Relaxed structures from a DFT study of interstitial H in amorphous In-Hf oxide (In:Hf = 5:1)

They can include metastable forms and reference structures, such as a clean host or a free molecule. Learned potentials proposed many of the starting structures, and made any amorphous part.

A periodic cell (HHf10In50O95, charge +1), relaxed in HSE06:
156
Lattice="12.5342 0 0 0 12.5342 0 0 0 12.5342" pbc="T T T"
In 2.162 11.222 0.05
O 11.75 4.836 0.231
In 7.909 7.654 0.319
In 11.595 9.191 0.261
O 10.529 7.309 0.356
O 3.434 9.303 0.409
O 0.043 11.101 0.386
Hf 5.242 10.017 0.464
In 8.287 10.79 0.474
In 1.547 4.954 0.575
O 9.255 12.515 0.711
In 5.309 0.681 0.776
O 1.493 0.912 0.775
O 0.838 8.327 0.804
O 8.234 5.736 1.047
H 0.552 0.793 1.059
O 3.918 11.701 1.119
O 4.117 2.366 1.237
O 10.24 2.937 1.404
O 5.888 8.159 1.392
O 11.611 0.553 1.716
In 8.555 1.694 1.735
O 8.498 9.119 1.697
In 4.216 6.927 1.825
In 11.188 5.942 1.948
O 3.272 4.985 1.96
O 6.769 0.685 2.127
O 0.957 3.403 2.061
In 5.235 3.892 2.098
O 0.799 6.169 2.31
O 11.458 9.804 2.403
In 2.43 1.823 2.49
In 11.783 2.374 2.623
O 7.388 3.433 2.62
O 1.562 10.474 2.731
O 5.628 10.508 2.688
Hf 0.91 8.419 2.781
Hf 12.322 11.617 2.758
O 5.774 5.793 2.884
Hf 8.064 5.35 2.973
O 2.918 8.01 3.027
In 3.562 11.066 3.189
O 11.428 7.51 3.332
In 6.676 8.747 3.347
O 10.017 4.898 3.367
In 9.808 8.974 3.431
O 0.929 0.649 3.566
In 1.853 4.856 3.568
O 3.677 0.558 3.703
O 8.59 1.03 3.839
O 8.252 7.332 3.805
In 6.956 12.015 3.843
O 8.153 10.234 4.104
O 2.524 3.032 4.305
O 5.174 3.419 4.337
O 11.277 12.031 4.495
O 11.542 2.328 4.677
In 7.227 2.748 4.764
O 5.44 7.891 4.906
O 1 8.378 4.922
O 6.081 1.005 5.021
O 7.344 5.015 4.968
In 5.202 5.499 5.011
O 3.071 5.907 5.104
In 3.139 8.144 5.148
O 3.651 10.265 5.126
Hf 4.04 1.877 5.221
O 0.3 5.04 5.226
In 11.978 7.019 5.293
In 9.833 0.938 5.444
In 10.724 4.131 5.395
O 10.38 9.24 5.435
Hf 0.221 0.635 5.468
O 9.036 2.91 5.859
O 10.183 6.114 5.903
In 8.153 6.641 5.947
O 6.594 10.976 6.009
O 0.814 11.318 6.05
O 2.039 1.105 6.162
In 8.676 10.219 6.293
In 1.997 4.603 6.504
In 2.868 11.546 6.531
In 5.661 9.237 6.641
In 12.003 9.825 6.619
O 3.628 3.267 6.843
O 4.322 0.558 6.863
O 8.675 12.366 6.86
O 7.645 8.371 6.952
In 6.424 0.304 7.067
O 11.365 0.936 7.06
O 5.341 5.498 7.106
O 6.732 2.534 7.179
O 3.765 8.433 7.182
O 11.917 7.682 7.264
O 10.673 4.052 7.62
O 8.361 5.741 7.941
O 10.257 10.339 7.929
O 1.082 3.446 8.03
In 8.546 3.464 7.965
In 2.466 1.834 8.058
O 2.06 5.96 8.105
In 10.519 6.142 8.055
In 5.306 3.65 8.24
In 4.045 6.619 8.291
O 0.676 9.772 8.312
In 11.722 2.501 8.602
O 5.674 10.086 8.577
O 2.971 11.484 8.613
In 9.938 12.412 8.62
In 0.812 7.777 8.825
O 9.602 1.919 9.142
O 6.274 0.115 9.197
O 0.804 1.028 9.197
In 7.653 7.408 9.156
O 12.167 6.043 9.342
O 3.978 2.187 9.405
In 3.74 9.638 9.37
O 5.547 7.488 9.462
O 8.243 9.426 9.551
In 0.959 11.421 9.559
O 7.161 3.476 9.71
O 9.837 7.414 9.675
O 2.762 7.845 9.732
In 1.312 4.76 9.788
O 4.359 4.85 9.804
Hf 10.268 9.493 9.855
In 4.328 0.175 10.035
O 11.36 11.489 10.043
Hf 6.817 10.725 10.167
O 8.493 12.046 10.255
In 7.587 1.461 10.444
O 12.253 3.472 10.441
O 11.886 8.424 10.701
O 1.869 10.053 10.872
O 4.764 10.687 10.918
O 9.84 4.876 10.977
O 2.518 0.196 11.075
In 5.218 6.266 11.139
O 7.335 6.518 11.144
Hf 11.291 6.356 11.195
In 1.125 1.765 11.264
In 4.328 3.233 11.34
O 5.552 1.518 11.426
O 2.244 3.585 11.503
O 0.994 6.182 11.46
In 7.768 4.509 11.621
O 11.616 1.496 11.683
In 2.169 8.062 11.768
O 9.95 10.099 11.831
Hf 10.655 3.25 11.949
O 6.957 9.328 11.859
O 8.563 2.579 12.027
In 10.944 12.181 12.113
O 5.714 4.453 12.404
O 3.647 6.633 12.366
O 6.499 11.65 12.366

A periodic cell (HHf10In50O95, charge +1), relaxed in r2SCAN:
156
Lattice="12.5342 0 0 0 12.5342 0 0 0 12.5342" pbc="T T T"
In 2.274 11.329 0.036
O 9.123 0.215 0.23
O 11.676 4.939 0.219
In 8.07 7.728 0.239
In 11.525 9.236 0.21
O 10.389 7.398 0.31
O 12.364 11.2 0.251
O 3.43 9.331 0.403
Hf 5.26 10.019 0.418
In 1.63 5.094 0.593
In 8.237 10.964 0.552
In 5.496 0.706 0.831
O 0.741 8.306 0.814
O 8.243 5.773 1.031
O 4.07 11.724 1.123
O 1.426 0.403 1.159
O 5.887 8.15 1.314
O 4.181 2.272 1.35
O 10.291 3.022 1.493
O 0.984 3.073 1.561
O 8.507 9.241 1.691
In 8.831 1.522 1.887
In 4.217 6.97 1.865
O 7.103 0.22 2.001
O 3.283 4.997 2.039
In 11.108 5.935 1.954
In 5.218 3.911 2.129
O 10.876 0.423 2.293
O 0.738 6.03 2.326
Hf 12.462 11.781 2.257
O 11.582 9.924 2.437
In 2.443 1.689 2.528
In 11.842 2.27 2.642
O 7.349 3.372 2.623
O 5.635 10.434 2.704
O 1.615 10.487 2.671
Hf 0.855 8.539 2.791
Hf 8.027 5.311 2.942
O 5.783 5.827 2.893
O 2.858 8.01 3.053
O 11.418 7.56 3.237
In 3.606 10.994 3.19
In 6.705 8.694 3.295
O 9.967 4.922 3.411
In 9.85 9.072 3.381
O 0.692 0.701 3.574
In 1.894 4.942 3.655
O 8.259 7.318 3.746
O 3.573 0.463 3.837
O 8.465 1.082 3.971
In 6.923 11.978 3.95
O 2.421 3.018 4.202
O 8.197 10.22 4.151
O 5.092 3.478 4.363
O 11.508 2.323 4.724
In 7.183 2.777 4.824
O 5.418 7.864 4.878
O 0.927 8.43 4.926
O 5.956 1.053 4.992
O 7.317 5.016 4.968
In 5.196 5.553 5.049
Hf 3.978 1.928 5.231
O 3.045 5.944 5.192
In 3.066 8.161 5.19
O 3.742 10.234 5.177
O 11.117 11.857 5.207
O 0.265 5.096 5.253
In 11.826 7.122 5.285
In 10.71 4.134 5.413
O 10.393 9.034 5.406
Hf 0.159 0.595 5.536
In 9.805 0.963 5.497
O 9.023 2.929 5.928
O 10.125 6.088 5.905
In 8.13 6.679 5.904
O 6.558 11.059 5.943
O 0.973 11.324 5.979
O 1.986 1.183 6.178
In 8.705 10.224 6.273
In 11.97 9.967 6.45
In 5.632 9.289 6.538
In 1.887 4.642 6.585
In 2.937 11.584 6.553
O 3.59 3.354 6.823
O 4.288 0.65 6.935
O 7.602 8.409 6.91
O 8.584 12.414 6.892
In 6.401 0.351 7.104
O 6.704 2.566 7.152
O 5.368 5.567 7.162
O 3.772 8.436 7.215
O 11.449 1.045 7.264
O 11.824 7.668 7.3
O 10.65 4.078 7.672
O 8.3 5.779 7.937
O 10.223 10.329 7.851
In 2.538 1.871 8.05
In 8.531 3.493 8.01
O 1.085 3.425 8.146
In 10.465 6.162 8.069
O 0.71 9.725 8.12
O 2.02 5.976 8.176
In 5.331 3.706 8.267
In 4.008 6.622 8.351
O 5.728 10.189 8.478
In 9.945 12.453 8.518
In 11.7 2.581 8.716
O 3.005 11.481 8.68
In 0.752 7.756 8.792
In 7.555 7.416 9.126
O 1 0.873 9.248
O 9.577 1.936 9.247
O 6.295 0.175 9.251
In 3.855 9.589 9.285
O 4.05 2.244 9.409
O 12.121 5.991 9.364
In 0.921 11.251 9.439
O 8.191 9.406 9.474
O 5.427 7.644 9.555
O 7.125 3.506 9.713
O 9.785 7.428 9.709
O 2.678 7.932 9.749
O 4.357 4.935 9.842
Hf 10.195 9.481 9.783
In 1.289 4.738 9.885
O 11.368 11.477 9.876
In 4.354 0.222 10.111
H 1.602 0.847 10.065
Hf 6.841 10.754 10.136
O 8.563 11.995 10.144
In 7.674 1.457 10.523
O 12.246 3.417 10.568
O 11.879 8.473 10.64
O 9.828 4.91 10.937
O 4.72 10.69 10.883
O 1.772 10.167 10.967
O 7.292 6.558 11.12
O 2.55 0.557 11.247
In 5.171 6.353 11.241
Hf 11.245 6.387 11.178
In 4.358 3.267 11.33
O 5.617 1.587 11.485
O 0.954 6.233 11.459
O 2.296 3.666 11.591
In 7.744 4.561 11.622
In 2.099 8.137 11.768
O 6.986 9.361 11.842
O 9.865 10.109 11.755
In 10.8 12.202 11.757
O 11.657 1.508 12.032
O 8.593 2.694 12.034
Hf 10.632 3.301 12.012
In 1.142 1.937 12.145
O 6.487 11.682 12.196
O 3.514 6.626 12.432
O 5.673 4.518 12.452

A periodic cell (HHf10In50O95, charge +1), relaxed in HSE06:
156
Lattice="12.5342 0 0 0 12.5342 0 0 0 12.5342" pbc="T T T"
In 2.317 11.322 0.029
O 11.67 4.921 0.236
In 11.551 9.222 0.206
O 9.182 0.132 0.296
O 10.408 7.388 0.328
In 8.047 7.705 0.261
O 12.355 11.19 0.268
O 3.436 9.359 0.393
Hf 5.274 10.028 0.434
In 8.279 10.89 0.474
In 1.588 5.047 0.605
In 5.503 0.717 0.809
O 0.76 8.295 0.821
O 8.207 5.769 1.034
O 4.093 11.73 1.13
O 1.456 0.372 1.167
O 4.187 2.271 1.361
O 5.89 8.176 1.355
O 0.976 3.028 1.548
O 10.279 2.965 1.495
O 8.536 9.224 1.679
In 8.878 1.438 1.916
In 4.222 6.967 1.852
O 7.066 0.325 2.028
O 3.265 5 2.007
In 11.118 5.95 1.961
In 5.205 3.91 2.137
O 10.911 0.415 2.326
O 0.724 5.975 2.336
Hf 12.488 11.768 2.26
O 11.601 9.918 2.449
In 2.452 1.684 2.529
In 11.847 2.26 2.65
O 7.319 3.412 2.661
O 1.635 10.483 2.696
O 5.643 10.459 2.729
Hf 0.869 8.547 2.801
O 5.75 5.826 2.895
Hf 8.01 5.327 2.951
O 2.863 7.98 3.047
O 11.433 7.565 3.25
In 3.62 11.019 3.201
In 6.705 8.719 3.314
O 9.96 4.935 3.386
In 9.86 9.076 3.381
O 0.701 0.697 3.584
In 1.923 4.957 3.665
O 8.251 7.339 3.748
O 3.574 0.473 3.842
In 6.925 11.995 3.936
O 8.48 1.064 3.986
O 8.203 10.232 4.138
O 2.432 3.024 4.175
O 5.087 3.491 4.38
O 11.504 2.342 4.724
In 7.174 2.785 4.8
O 5.418 7.886 4.88
O 0.958 8.41 4.919
O 5.962 1.064 4.992
O 7.31 5.054 4.979
In 5.197 5.56 5.056
Hf 3.971 1.94 5.234
O 3.051 5.948 5.198
In 3.089 8.167 5.177
O 3.717 10.248 5.177
O 11.111 11.886 5.239
O 0.278 5.103 5.264
In 11.851 7.131 5.289
In 10.695 4.154 5.388
O 10.403 9.064 5.403
Hf 0.153 0.61 5.543
In 9.799 0.983 5.522
O 9.006 2.951 5.899
O 10.136 6.106 5.886
In 8.151 6.704 5.897
O 6.555 11.062 5.934
O 0.954 11.344 6.045
O 1.985 1.191 6.178
In 8.695 10.242 6.256
In 5.644 9.292 6.542
In 11.934 10.008 6.47
In 1.876 4.668 6.604
In 2.931 11.596 6.551
O 3.556 3.359 6.822
O 4.282 0.647 6.923
O 7.613 8.429 6.885
O 8.577 12.422 6.893
In 6.394 0.361 7.078
O 6.689 2.578 7.147
O 5.332 5.549 7.16
O 3.79 8.429 7.206
O 11.438 1.07 7.273
O 11.838 7.64 7.297
O 10.616 4.101 7.646
O 10.192 10.347 7.847
O 8.304 5.81 7.926
In 2.511 1.893 8.043
In 8.502 3.518 7.975
In 10.471 6.17 8.059
O 1.061 3.435 8.151
O 2.022 5.972 8.206
O 0.592 9.718 8.175
In 5.309 3.703 8.255
In 4.005 6.623 8.346
O 5.748 10.162 8.485
In 9.923 12.458 8.525
In 11.651 2.617 8.689
O 3.011 11.434 8.669
In 0.746 7.749 8.803
In 7.57 7.422 9.143
O 6.281 0.167 9.22
O 9.53 1.946 9.179
O 1.044 0.846 9.251
In 3.887 9.576 9.283
O 4.034 2.232 9.389
O 12.116 5.997 9.375
In 0.927 11.243 9.446
O 5.439 7.61 9.539
O 8.206 9.409 9.494
O 7.116 3.521 9.691
O 9.794 7.423 9.695
O 2.67 7.962 9.746
O 4.354 4.915 9.835
Hf 10.22 9.467 9.769
In 1.254 4.723 9.897
O 11.357 11.495 9.871
In 4.349 0.216 10.082
H 1.642 0.825 10.061
Hf 6.845 10.762 10.135
O 8.539 12.032 10.161
In 7.647 1.488 10.458
O 12.175 3.436 10.531
O 11.879 8.448 10.658
O 4.738 10.698 10.875
O 9.81 4.919 10.984
O 1.741 10.174 10.991
O 7.292 6.548 11.126
In 5.184 6.318 11.215
Hf 11.242 6.374 11.193
O 2.574 0.544 11.254
In 4.343 3.254 11.311
O 5.597 1.571 11.457
O 0.971 6.206 11.476
O 2.271 3.631 11.583
In 7.741 4.545 11.625
O 9.9 10.089 11.73
In 2.119 8.134 11.776
O 6.996 9.35 11.849
In 10.83 12.198 11.76
O 11.684 1.506 12.01
O 8.6 2.667 11.978
Hf 10.623 3.287 12.018
In 1.163 1.892 12.164
O 6.506 11.662 12.229
O 5.67 4.487 12.427
O 3.572 6.669 12.413

A periodic cell (HHf10In50O95, charge +1), relaxed in r2SCAN:
156
Lattice="12.5342 0 0 0 12.5342 0 0 0 12.5342" pbc="T T T"
O 9.057 0.289 0.231
In 2.239 11.235 0.221
O 12.338 11.277 0.236
O 11.758 4.979 0.26
O 10.402 7.411 0.317
In 8.081 7.741 0.286
In 11.496 9.3 0.253
O 3.483 9.247 0.41
Hf 5.274 9.991 0.455
In 1.582 5.051 0.602
In 8.209 11.017 0.639
O 0.726 8.357 0.763
In 5.476 0.692 0.876
O 1.348 0.592 1.112
O 8.269 5.783 1.066
O 4.087 11.687 1.178
O 4.175 2.272 1.397
O 5.918 8.127 1.358
O 10.306 3.067 1.51
O 8.524 9.265 1.736
In 8.809 1.589 1.906
In 4.218 6.951 1.852
O 7.11 0.208 2.026
O 3.286 4.986 2.029
In 11.124 5.971 1.966
O 0.985 3.353 2.052
In 5.229 3.903 2.156
Hf 12.456 11.855 2.238
O 10.862 0.476 2.311
O 0.801 6.214 2.332
O 11.616 9.977 2.457
O 1.674 10.538 2.476
In 2.399 1.741 2.567
O 7.38 3.36 2.634
In 11.822 2.315 2.705
Hf 0.895 8.515 2.74
O 5.657 10.424 2.759
O 5.794 5.807 2.916
Hf 8.059 5.304 2.972
O 2.926 8.101 3.016
O 11.401 7.609 3.225
In 3.623 11 3.227
In 6.714 8.68 3.334
In 9.876 9.135 3.415
O 10.008 4.943 3.453
O 0.717 0.623 3.649
In 1.816 4.854 3.584
O 8.261 7.307 3.781
O 3.555 0.486 3.852
O 8.476 1.091 3.991
In 6.932 11.968 3.979
O 8.204 10.236 4.181
O 2.435 3.025 4.422
O 5.119 3.434 4.397
O 11.53 2.279 4.794
In 7.197 2.763 4.866
O 5.407 7.856 4.917
O 0.972 8.416 4.857
O 5.98 1.02 5.026
O 7.343 5.002 4.985
In 5.205 5.519 5.05
O 3.057 5.9 5.13
In 3.096 8.112 5.148
O 0.262 5.082 5.237
In 11.876 7.107 5.224
O 3.689 10.232 5.198
O 11.113 11.806 5.237
Hf 4.009 1.881 5.301
In 9.812 0.951 5.519
In 10.749 4.122 5.473
O 10.333 9.006 5.455
Hf 0.149 0.517 5.6
In 8.167 6.667 5.92
O 9.044 2.933 5.958
O 10.189 6.112 5.959
O 6.551 11.019 5.981
O 1.981 1.066 6.303
In 8.656 10.205 6.308
O 0.897 11.238 6.292
In 1.969 4.5 6.471
In 5.602 9.265 6.583
In 11.863 9.939 6.566
In 2.938 11.568 6.602
O 3.635 3.248 6.928
O 7.578 8.375 6.942
O 8.587 12.393 6.911
O 4.327 0.591 6.98
In 6.419 0.316 7.149
O 6.728 2.526 7.192
O 5.405 5.492 7.16
O 11.976 7.777 7.208
O 3.7 8.409 7.223
O 11.407 1.025 7.263
O 10.674 4.079 7.723
O 8.338 5.758 7.946
O 10.18 10.311 7.907
In 8.546 3.485 8.04
O 1.08 3.441 8.104
O 2.128 5.873 8.083
In 10.508 6.179 8.081
In 2.47 1.824 8.187
In 5.334 3.638 8.32
In 4.087 6.579 8.327
In 0.985 7.607 8.543
O 5.681 10.194 8.5
In 9.955 12.455 8.538
O 0.518 9.743 8.615
In 11.728 2.542 8.741
O 2.963 11.477 8.717
In 7.578 7.375 9.131
O 6.325 0.163 9.313
O 9.566 1.921 9.275
O 12.2 6.102 9.318
In 3.83 9.588 9.339
H 0.046 9.461 9.442
O 0.853 1.115 9.47
O 4.024 2.199 9.504
O 5.456 7.609 9.543
O 8.136 9.37 9.512
O 7.136 3.508 9.741
O 9.814 7.466 9.661
O 2.705 7.883 9.727
In 1.052 11.562 9.725
In 1.313 4.73 9.856
O 4.347 4.903 9.87
Hf 10.11 9.546 9.87
O 11.382 11.511 9.919
In 4.397 0.195 10.188
Hf 6.827 10.733 10.182
O 8.598 11.933 10.161
In 7.705 1.449 10.582
O 12.222 3.52 10.555
O 11.789 8.566 10.713
O 4.753 10.628 10.915
O 9.873 4.999 10.982
O 7.306 6.57 11.147
O 1.779 10.135 11.053
In 5.185 6.338 11.244
Hf 11.302 6.46 11.175
O 2.63 0.264 11.297
In 4.349 3.264 11.404
O 0.983 6.218 11.435
O 5.648 1.603 11.547
In 1.14 1.716 11.636
O 2.247 3.569 11.628
In 7.765 4.585 11.643
In 2.108 8.11 11.755
O 9.814 10.166 11.848
In 10.733 12.261 11.764
O 7 9.36 11.895
O 11.637 1.56 12.005
O 8.639 2.747 12.036
Hf 10.67 3.363 12.035
O 6.475 11.683 12.216
O 3.52 6.591 12.415
O 5.689 4.521 12.481

A periodic cell (HHf10In50O95, charge +1), relaxed in HSE06:
156
Lattice="12.5342 0 0 0 12.5342 0 0 0 12.5342" pbc="T T T"
In 2.259 11.239 0.215
O 12.323 11.273 0.247
O 9.122 0.218 0.325
O 11.753 4.964 0.277
O 10.416 7.402 0.334
In 8.059 7.727 0.305
In 11.509 9.295 0.256
O 3.478 9.282 0.402
Hf 5.276 10 0.468
In 1.545 5.014 0.613
In 8.234 10.967 0.597
O 0.732 8.338 0.762
In 5.478 0.699 0.86
O 1.365 0.575 1.113
O 8.235 5.782 1.068
O 4.096 11.696 1.18
O 4.186 2.268 1.413
O 5.918 8.149 1.393
O 10.29 3.024 1.512
O 8.547 9.252 1.728
In 4.227 6.941 1.837
In 8.834 1.536 1.944
O 7.079 0.279 2.045
O 3.27 4.987 1.991
In 11.14 5.991 1.975
O 0.977 3.333 2.056
In 5.225 3.896 2.159
Hf 12.474 11.849 2.239
O 0.793 6.185 2.343
O 10.898 0.481 2.355
O 11.624 9.972 2.46
O 1.686 10.531 2.482
In 2.402 1.732 2.563
In 11.822 2.316 2.717
O 7.372 3.38 2.664
Hf 0.913 8.515 2.738
O 5.656 10.443 2.775
O 5.768 5.794 2.912
Hf 8.052 5.312 2.979
O 2.937 8.072 3.002
O 11.413 7.617 3.244
In 3.626 11.019 3.23
In 6.714 8.702 3.348
O 10.012 4.959 3.436
In 9.884 9.141 3.417
In 1.84 4.848 3.583
O 0.727 0.606 3.666
O 3.557 0.49 3.848
O 8.253 7.321 3.782
O 8.482 1.079 4.011
In 6.93 11.979 3.966
O 8.202 10.245 4.165
O 2.454 3.014 4.384
O 5.126 3.438 4.408
O 11.524 2.292 4.799
O 1.01 8.383 4.839
In 7.192 2.767 4.85
O 5.412 7.873 4.916
O 5.987 1.025 5.024
O 7.342 5.034 4.992
In 5.21 5.517 5.048
O 3.065 5.893 5.126
In 3.124 8.115 5.13
O 0.281 5.078 5.247
In 11.916 7.103 5.224
O 3.652 10.243 5.19
Hf 4.005 1.882 5.294
O 11.09 11.829 5.267
In 9.802 0.969 5.545
In 10.747 4.134 5.465
O 10.327 9.039 5.455
Hf 0.132 0.515 5.604
O 9.033 2.955 5.94
In 8.197 6.688 5.909
O 10.216 6.128 5.954
O 6.551 11.014 5.977
O 1.966 1.057 6.314
In 8.653 10.224 6.29
O 0.866 11.236 6.331
In 1.971 4.531 6.491
In 5.624 9.258 6.592
In 11.834 9.949 6.591
In 2.913 11.569 6.597
O 3.602 3.243 6.918
O 7.597 8.386 6.927
O 8.577 12.397 6.918
O 4.317 0.574 6.952
In 6.406 0.318 7.125
O 5.365 5.469 7.149
O 6.718 2.531 7.188
O 12.005 7.791 7.194
O 3.729 8.399 7.207
O 11.393 1.04 7.274
O 10.664 4.093 7.707
O 8.348 5.78 7.932
O 10.161 10.324 7.911
In 8.532 3.505 8.012
O 1.069 3.459 8.114
O 2.129 5.885 8.107
In 10.519 6.182 8.074
In 2.441 1.84 8.178
In 5.315 3.632 8.298
In 4.09 6.582 8.318
O 5.699 10.166 8.511
In 9.933 12.462 8.549
In 0.986 7.614 8.554
In 11.707 2.556 8.729
O 0.481 9.725 8.67
O 2.957 11.447 8.708
In 7.599 7.383 9.139
O 9.539 1.936 9.22
O 6.3 0.156 9.284
O 12.2 6.121 9.325
In 3.853 9.591 9.33
O 0.857 1.105 9.468
O 4.007 2.19 9.477
O 5.481 7.568 9.519
H 0.06 9.439 9.52
O 8.15 9.38 9.537
O 9.824 7.461 9.642
O 7.131 3.519 9.718
O 2.708 7.916 9.726
In 1.051 11.553 9.717
In 1.281 4.727 9.866
O 4.355 4.884 9.857
Hf 10.13 9.531 9.865
O 11.363 11.525 9.92
In 4.384 0.195 10.166
Hf 6.829 10.745 10.191
O 8.566 11.997 10.189
In 7.67 1.488 10.51
O 12.18 3.531 10.534
O 11.785 8.547 10.736
O 4.764 10.638 10.907
O 9.864 5.005 11.024
O 7.314 6.561 11.149
O 1.744 10.147 11.075
In 5.204 6.308 11.214
Hf 11.303 6.45 11.195
O 2.636 0.259 11.289
In 4.339 3.258 11.377
O 1 6.197 11.449
O 5.621 1.588 11.522
In 1.149 1.693 11.627
O 2.233 3.548 11.618
In 7.767 4.574 11.648
In 2.127 8.115 11.763
O 9.83 10.152 11.827
In 10.745 12.261 11.77
O 7.002 9.354 11.907
O 11.653 1.559 11.988
O 8.639 2.72 11.985
Hf 10.659 3.348 12.043
O 6.487 11.669 12.243
O 3.582 6.643 12.391
O 5.689 4.493 12.454

A periodic cell (HHf10In50O95, charge -1), relaxed in r2SCAN:
156
Lattice="12.5342 0 0 0 12.5342 0 0 0 12.5342" pbc="T T T"
O 9.297 0.223 0.149
O 11.768 1.763 0.111
In 11.56 9.322 0.134
In 2.36 11.325 0.074
In 8.223 7.784 0.159
O 12.238 11.313 0.24
O 11.723 4.973 0.346
O 10.473 7.405 0.362
O 3.474 9.344 0.385
Hf 5.319 10.002 0.421
In 8.371 10.98 0.441
In 1.602 5.052 0.637
In 5.542 0.699 0.815
O 0.736 8.374 0.799
O 8.248 5.838 1.037
O 1.456 0.481 1.075
O 4.152 11.712 1.14
O 4.212 2.289 1.303
O 5.876 8.173 1.356
O 10.149 3.129 1.65
O 8.508 9.282 1.691
In 8.884 1.469 1.901
In 4.219 6.98 1.889
O 7.177 0.22 1.963
O 1.012 3.355 1.981
O 3.3 5.016 2.04
In 11.154 6.017 2.031
In 5.224 3.915 2.153
Hf 12.46 11.83 2.216
O 10.827 0.422 2.425
O 0.818 6.212 2.371
O 11.629 9.962 2.44
In 2.44 1.733 2.486
In 11.83 2.289 2.569
O 7.338 3.397 2.635
O 1.642 10.546 2.584
Hf 0.874 8.554 2.782
O 5.674 10.46 2.776
Hf 8.051 5.315 2.931
O 5.797 5.831 2.904
O 2.924 8.142 3.038
In 3.622 10.98 3.216
O 11.437 7.627 3.289
In 6.739 8.691 3.281
In 9.886 9.133 3.376
O 0.709 0.721 3.53
O 9.991 5.016 3.478
In 1.829 4.856 3.619
O 3.623 0.482 3.75
O 8.284 7.33 3.755
In 6.939 11.97 3.931
O 8.455 1.084 4.001
O 2.538 3.017 4.226
O 8.239 10.239 4.154
O 5.136 3.46 4.391
O 11.524 2.313 4.721
In 7.196 2.77 4.829
O 5.418 7.848 4.866
O 0.977 8.41 4.913
O 5.968 1.019 4.999
O 7.339 5.023 4.968
In 5.205 5.536 5.056
Hf 3.985 1.88 5.219
O 3.047 5.907 5.165
In 3.09 8.122 5.178
O 3.75 10.225 5.218
O 11.14 11.853 5.228
O 0.278 5.079 5.285
In 11.853 7.175 5.333
In 10.754 4.122 5.442
O 10.426 9.039 5.412
Hf 0.199 0.615 5.508
In 9.833 0.958 5.504
O 9.046 2.938 5.931
In 8.189 6.665 5.889
O 6.581 11.029 5.935
O 0.997 11.316 5.908
O 10.19 6.082 5.967
O 2.037 1.203 6.05
In 8.683 10.206 6.269
In 5.624 9.27 6.51
In 11.941 10.058 6.506
In 1.907 4.597 6.596
In 2.901 11.529 6.633
O 3.594 3.315 6.859
O 7.595 8.37 6.885
O 8.588 12.426 6.891
O 4.282 0.595 6.951
In 6.411 0.324 7.09
O 6.713 2.547 7.153
O 5.368 5.526 7.178
O 3.78 8.376 7.216
O 11.477 1.004 7.282
O 11.839 7.72 7.351
O 10.673 4.024 7.742
O 10.155 10.306 7.819
O 8.318 5.746 7.924
In 2.557 1.82 8.043
In 8.545 3.462 8.009
In 10.503 6.121 8.11
O 1.084 3.352 8.237
O 2.009 5.941 8.181
O 0.636 9.889 8.226
In 5.339 3.673 8.295
H 1.427 0.498 8.44
In 3.99 6.563 8.357
O 5.768 10.155 8.445
In 9.942 12.38 8.53
O 3.074 11.327 8.723
In 11.687 2.478 8.836
In 0.735 7.873 8.842
In 7.551 7.364 9.103
O 6.299 0.15 9.227
O 9.535 1.858 9.25
In 3.939 9.497 9.29
O 4.072 2.238 9.426
O 12.16 6.017 9.391
O 8.174 9.345 9.431
O 5.407 7.613 9.545
In 0.939 11.464 9.581
O 7.151 3.503 9.713
O 9.792 7.352 9.726
O 2.651 7.929 9.766
Hf 10.171 9.425 9.785
In 1.271 4.733 9.904
O 4.359 4.918 9.879
O 11.225 11.248 9.934
In 4.367 0.164 10.035
Hf 6.852 10.705 10.124
O 8.523 11.944 10.147
O 12.524 0.84 10.21
In 7.689 1.431 10.526
O 11.886 8.423 10.65
O 12.145 3.487 10.662
O 4.773 10.636 10.886
O 9.826 4.966 11.061
O 7.303 6.549 11.109
O 1.626 10.178 11.077
O 2.662 0.402 11.183
Hf 11.288 6.383 11.22
In 5.191 6.345 11.264
In 4.353 3.223 11.372
O 5.677 1.578 11.479
O 0.98 6.204 11.505
In 11.024 0.01 11.601
O 2.262 3.59 11.62
In 7.742 4.556 11.639
In 1.13 1.768 11.754
In 2.116 8.15 11.794
O 6.958 9.295 11.804
O 9.723 9.811 11.751
O 8.613 2.694 12.044
Hf 10.625 3.388 12.18
O 6.559 11.651 12.199
O 3.541 6.649 12.439
O 5.683 4.508 12.457
